Simulation summary

## B diffusion along the Σ3 (111)[1-10] symmetric tilt grain boundary in bcc W
RPBE results
remark: the same calculation in r2SCAN missed its lab check
E_seg relative to the most stable bulk W site (negative = bound): -3.23 eV